DFT results

r2SCAN meta-GGA gives an O atom (neighbours Ga at 1.81 Å (which has 4 O), Zn at 1.99 Å (3 O), In at 2.11 Å (5 O); 3.18 Å from the defect) at an O vacancy holding one H (charge 0; as H on metal; the missing O was bonded to 1 Ga and 2 Zn; nearest metals Ga at 1.7 Å, Zn at 1.8 Å, Zn at 1.8 Å, In at 3.1 Å and Zn at 3.5 Å) in underdense amorphous InGaZnO4 of density 5.24 g/cm³ (remark: not checked against measurements; a learned potential made the glass; it may ionize in a larger cell; this form is never the stable one in HSE06) an isotropic component of the ¹⁷O hyperfine tensor of -62.4 MHz, a ¹⁷O hyperfine principal value (smallest in magnitude) of -54.1 MHz, a principal value of A(¹⁷O) with the second-largest magnitude of -54.3 MHz and a largest-magnitude principal value of the ¹⁷O hyperfine tensor of -78.7 MHz.